bixbyite In₂O₃, Ga-for-In substitution, In site surrounded by 6 O atoms averaging 2.18 Å away, m_tot(q = +1) = 1 μB, m_tot(q = 0) = 0 μB
functional: HISS
remark: the host itself traps this carrier about as well; this method missed its lab check
transition level ε(+/0) measured from the VBM: 0.73 eV
transition level ε(+/0) measured down from the CBM: 2.82 eV

V_O near the Al₂O₃/Al₀.₂₅Ga₀.₇₅N(0001) interface, interface 1, Al₀.₂₅Ga₀.₇₅N (0001) (Ga face)/amorphous Al₂O₃, d = 0.8 Å into the Al₂O₃
functional: TASK
remark: one site in one model; a nearby site is lower; a lower state of another sort isn't counted; a lower structure may be missing; the same calculation in HSE06 missed its lab check
ε(+2/0) − E_VBM, Al₀.₂₅Ga₀.₇₅N: 1.86 eV

Ti(C5Me5)(OMe)3 adsorbed on hydroxylated α-Al2O3(0001), with 15.3 bridging OH per nm², coverage 0.73 per nm², intact
functional: RPBE-D3//r2SCAN+rVV10
remark: not checked against measurements
Ead (negative values indicate attraction to the surface): -1.17 eV

N≡Ge3 in place of •Ge≡Ge3 near the (001) Ge/Al₂O₃ interface, depth 0.5 Å in the Ge, lower (001) face against Al₂O₃, interface 2
functional: r²SCAN
remark: one site in one model; not checked against measurements
passivation reaction energy (negative if exothermic) exchanging atoms with N2 molecules and Ge (Fermi level at mid-gap of Ge): 0.66 eV

polar dissociation of an isolated AsFBr molecule to AsBr⁺ and F⁻ by electron impact
functional: r2SCAN-D4//ωB97X-D3(BJ)
remark: not checked against measurements
thermodynamic threshold (T = 0 K): 9.89 eV

Σ5 (310)[001] symmetric tilt grain boundary in fluorite NiSi2
functional: r²SCAN
shortest Ni–Ni interatomic distance: 2.43 angstrom
shortest Ni–Si interatomic distance: 2.19 angstrom
shortest Si–Si interatomic distance: 2.37 angstrom

hydrogenated amorphous silicon nitride (a-SiN:H, 20 at.% H, Si₄₄N₆₂H₂₆ supercell), reaction Si-H + NH3 → Si-NH2 + H2 of one molecule with one Si-H bond, at one 1.48 Å bond picked as typical, with the attacked Si bonded to H at 1.48, N at 1.73, N at 1.74 and N at 1.81 Å, and the leaving H to 1 Si, with the molecule beside it, before it reacts
functional: r2SCAN+rVV10
remark: the glass is a bond-switching model
r(Si_attacked–H_leaving): 1.48 angstrom
distance of the molecule's nitrogen atom from the attacked silicon atom: 3.49 angstrom
distance between the N of the molecule and the transferred H: 1.03 angstrom
interatomic distance from the departing H to the transferring H: 2.75 angstrom

W(CO)₆ on an otherwise clean Ru(0001) surface, adsorbed as the whole molecule, 0.99 per square nanometre
functional: r2SCAN+rVV10
remark: this method missed its lab check; at best metastable, as a reacted form is lower in r2SCAN+rVV10
Ead (negative values indicate attraction to the surface): -3.93 eV

otherwise uncovered silicon (001) surface with 2×1 periodicity, reaction BCl* → B* + Cl* (decomposition of an adsorbed fragment; the group's Cl moves to a surface Si atom that is two bonds from its site) bridging the two atoms of one dimer (Si and Si), surface cell area 2.36 nm²
functional: r2SCAN+rVV10
transition-state interatomic distance of the Cl–Si bond made in the reaction: 2.22 angstrom
transition-state interatomic distance of the B–Cl bond broken in the reaction: 2.47 angstrom
lower bound on the magnitude of the imaginary frequency at the transition state: 189 cm^-1

bare C54 TiSi₂(001) surface, reaction MoO2(acac)2 → MoO(acac)2* + O* (with further changes of bonds; MoO2(acac)2 = bis(acetylacetonato)dioxomolybdenum), 1.57 nm² surface unit cell
functional: r2SCAN+rVV10
remark: other bonds change too; the slab has a lower form
Mo–O separation at the saddle point for the bond that breaks: 2.67 angstrom
lower bound on the magnitude of the imaginary vibrational frequency at the transition state: 77 cm^-1
ΔZPE‡ relative to the separated reactants: -0.01 eV

V_O defect in amorphous In-Ga-Zn oxide, In/Ga/Zn = 2/3/1, mean for 3 oxygen sites, each surrounded by 2 In, 1 Ga and 1 Zn
functional: HSE06
remark: a learned potential made the glass; not checked against measurements
minimum single-hop barrier for vacancy migration, q = +2: 0.76 eV

cubic C (space group Fd-3m), hydrostatic tensile loading
functional: r²SCAN
d_min(C–C) at peak stress (neighbor pairs of the unstrained lattice): 1.82 angstrom
length of the longest original C–C bond at the stress maximum: 1.82 angstrom

bixbyite Y₂O₃, native O interstitial, charge -2, atom: Y with 7 O at 2.22 to 2.51 Å, 2.2 Å from the defect
functional: HSE06 ΔSCF on r2SCAN geometries
remark: such values missed their lab check, which had only other elements
yttrium 3d core-electron binding energy minus its value at the same site in the defect-free lattice: -0.78 eV
Y 3d binding energy minus its site-averaged value in the defect-free lattice: -0.81 eV

GaN (wurtzite), La content 8.33% of cation sites, (0001)-oriented film at +3% biaxial strain, single Ga₄₄La₄N₄₈ special quasirandom structure
functional: r²SCAN
remark: not checked against measurements
electromechanical coupling factor kt²: 4.3 %

decomposition of adsorbed CCCHCHCC to adsorbed CCHCHCC and adsorbed atomic carbon on the Mo(110) surface
functional: RPBE//rev-vdW-DF2
remark: not checked against measurements
energy change of the surface reaction, each species adsorbed on its own: 0.11 eV

A15 Nb₃Si, after r2SCAN structural relaxation
functional: LAK + Boltzmann transport with a constant relaxation time
remark: the same calculation in r2SCAN missed its lab check on Hall coefficients for a constant mean free path; the lattice has imaginary phonons at 295 K in one or more functionals
low-field ordinary Hall constant at 295 K (positive if hole-like): 0.865 ×10⁻¹⁰ m³/C

a 2-atom Ir cluster on α-cristobalite SiO2(101) with 4.9 NH2 per nm²
functional: r2SCAN+rVV10
remark: the surface is metastable, as it has a lower form; this method missed its lab check; reactions weren't searched for, so a lower one may exist
energy difference E(surface bonds broken) − E(lowest intact form): -1.11 eV

gaseous ZrCl4(NMe3), name: tetrachloro(trimethylamine)zirconium
functional: ωB97M-V//ωB97X-D3(BJ)
E_cation(relaxed, weakly bound fragments) − E_cation(neutral geometry): -2.05 eV
energy of the optimised anion relative to the vertically formed anion: -0.45 eV

a 3-layer stack of WSe2 in AbA BcB CaC stacking, sites lettered from the bottom, anions in capitals
functional: rev-vdW-DF2 with spin-orbit coupling
remark: not checked against measurements
calculated energy gap: 0.97 eV

first intermediate in the aqueous cleavage of the Si-N bond of Si(NHSiH3)2(NH2)-NHSiH3 (a cluster model of silicon nitride) by F⁻, 3 further explicit waters, etchant at 1 mol/L, associative path; at this point: adduct
functional: B3LYP-D4/C-PCM
length of the Si–N bond to the leaving group: 1.771 angstrom
interatomic distance between Si and F in the new bond: 1.842 angstrom
new bond–leaving group bond angle: 85 °

amorphous ternary oxide containing gallium and zinc in a mole ratio of 1 to 1, O atom (bonded to 3 Ga; 3.19 Å from the defect) at an O vacancy holding two H (charge +2; as one H on metal and a hydroxyl; the missing O was bonded to 2 Ga and 2 Zn; nearest metals Ga at 1.8 Å, Zn at 2.6 Å, Zn at 2.9 Å, Ga at 3.0 Å and Zn at 3.1 Å)
functional: r²SCAN
remark: not checked against measurements; a learned potential made the glass; without the cell's charged background, about 0.2 eV higher per unit of positive charge; with the core hole its sign may differ
O 1s BE shift (initial state only) vs. mean O BE of the defect-free film: 0.70 eV
initial-state O 1s core-level binding energy shift relative to the same atom in the defect-free structure: -0.07 eV

P42/mnm SnO₂ with [Pb_Sn] = 1.7×10²¹ cm⁻³ (6.25% of Sn sites), periodic dopants in the neutral charge state, lattice vectors of the r2SCAN-relaxed undoped host, spin-orbit effects omitted
functional: r²SCAN
remark: not checked against measurements
ΔEV on doping (host-core aligned): -0.019 eV
Bloch character retained by the valence band edge: 99 %
proportion of the VBM wavefunction residing on Pb: 0.0 %
energy shift of the bottom of the conduction band on doping, with the cores of the host atoms lined up: -0.179 eV
unfolded weight at the conduction band edge Ec: 95 %
fraction of the conduction band edge state on lead: 10 %

AlEt3 adsorbed on amorphous HfO2 with 6.7 OH per nm², adsorbed as the whole molecule, 0.84 per square nanometre
functional: r2SCAN+rVV10
remark: not checked against measurements; one small patch, and a learned potential made the glass; counts from the monomer, though the vapour can be largely dimers
Ead (negative values indicate attraction to the surface): -2.01 eV

amorphous In-Ga-Zn oxide (In:Ga:Zn = 1:3:6), O atom (bonded to 1 In, 1 Ga and 2 Zn; 3.67 Å from the defect) at an O vacancy (charge +2; the missing O was bonded to 2 Ga and 1 Zn; nearest metals Ga at 1.8 Å, Zn at 2.0 Å, Ga at 2.7 Å, Zn at 3.0 Å and Zn at 3.5 Å)
functional: r²SCAN
remark: not checked against measurements; a learned potential made the glass; includes a lasting rearrangement of the glass; without the cell's charged background, about 0.2 eV higher per unit of positive charge; with the core hole its sign may differ
O 1s BE shift (initial state only) vs. mean O BE of the defect-free film: -0.39 eV
initial-state O 1s core-level binding energy shift relative to the same atom in the defect-free structure: -0.12 eV

amorphous InGaZnO4 (cooled at 270 K/ps), In atom (neighbours O at 2.16, 2.23, 2.25, 2.32 and 2.34 Å; nearest metal Ga at 2.97 Å; 2.08 Å from the defect) with the most spin in its sphere at an O vacancy (charge +1; the missing O was bonded to 3 In and 1 Ga; nearest metals In at 2.1 Å, In at 2.3 Å, Ga at 2.7 Å, In at 2.8 Å and In at 3.6 Å)
functional: HSE06 on r2SCAN geometries
remark: a learned potential made the glass; it may ionize in a larger cell; this form is never the stable one in HSE06
integrated s spin density within the atom's PAW sphere: 0.197 electrons
p spin population ρp inside the atom's PAW sphere: 0.074 electrons
local d spin magnetization in the PAW sphere: 0.003 electrons

cubic BAs (space group F-43m), shear displacement of 1/6[11-2] across the (111) slip plane, glide set, 2% biaxial tensile strain in the slip plane
functional: r²SCAN
Burgers vector magnitude of the slip: 1.992 angstrom

bare Cu(111) substrate, ordered monolayer of the thiol C6H6S (R-SH → RS* + ½ H2, R = phenyl), areal density 4.55 nm⁻², 2-molecule supercell
functional: r2SCAN+rVV10 on rev-vdW-DF2 geometries
remark: not checked against measurements; without the metal adatoms that real thiolates bind
average reaction energy per adsorbate (uncoated surface and gas as reference, negative = favourable): -1.59 eV

P21/c Hf₀.₅Zr₀.₅O₂ with 6.25% of the cations replaced by Ti, in-plane lattice fixed to the polar phase's (001) plane at +1% biaxial strain, most stable orientation of this phase, one Hf₁₅Zr₁₅Ti₂O₆₄ special quasirandom structure
functional: r2SCAN+rVV10
remark: not checked against measurements
pseudocubic short-axis length: 5.069 angstrom
intermediate pseudocubic lattice constant: 5.204 angstrom
long-axis lattice parameter of the pseudocubic cell: 5.295 angstrom

polar orthorhombic (Pca21) ZrO2 with Ba on 3.12% of the cation sites and compensating vacancies on 1.56% of the O sites, (111) film at -1% biaxial strain, one quasi-random Zr31BaO63 cell, single domain, axis 1 the long one and 3 along the polarization as counted from fluorite
functional: r2SCAN+rVV10
remark: not checked against measurements
C44: 87 GPa
C55: 89 GPa
C66: 119 GPa

amorphous-phase Ga₂O₃, O vacancy holding one H (charge 0; as H on metal; the missing O was bonded to 3 Ga; nearest metals Ga at 1.6 Å, Ga at 2.0 Å, Ga at 2.1 Å, Ga at 3.3 Å and Ga at 3.4 Å)
functional: r²SCAN
remark: not checked against measurements; a learned potential made the glass; this form is never the stable one in HSE06
overall ESR hyperfine broadening from In, Ga and H nuclei (standard deviation σ): 83.2 mT
RMS field spread σB of the whole In, Ga and H EPR hyperfine pattern about its center of gravity (largest single-nucleus contribution excluded): 40.2 mT
spin-density participation ratio normalised to a cell of about 180 atoms: 0.048

amorphous indium gallium zinc oxide with an atomic ratio of In:Ga:Zn = 2:1:1, O atom (bonded to 2 In and 1 Ga at 1.87 to 2.16 Å), pristine structure from quench run 5
functional: HSE06 on r2SCAN geometries
remark: such values missed their lab check; a learned potential made the glass
¹⁷O QCC (C_Q): 4.70 MHz

clean tungsten (110) surface, HfCl4 adsorbed on a full inhibitor layer of CF3COOH (bound by CF3COOH → C2OF3* + O* + ½ H2; 3.4 per nm²), 1.48 nm² surface unit cell
functional: r2SCAN+rVV10
minimum Cl(molecule)–W(surface) distance: 2.59 angstrom
shortest distance from the molecule's Hf to an inhibitor's O: 2.16 angstrom
precursor Hf height relative to the top of the undisturbed layer (highest heavy atom): -0.3 angstrom
q_Bader of the adsorbed molecule: 0.16 e